Calculated properties

Compound, Space group, Case, Theory, Result
Be₁₇Ta₂, R3̄m, "neutral v_{Ta}, 38-atom supercell", WC, DOS near E_F (about ±0.4 eV) 0.180 states/eV per atom
Zr3TiO8, Cmmm, "(010) surface, 10.2 Å film", DFT-LDA, calculated minimum vertical band gap 1.827 eV